Computed values

compound, space group, functional, volume [Å³/atom]
cubic thallium magnesium trifluoride (TlMgF3), "Pm-3m, No. 221", DFT-r2SCAN, 13.6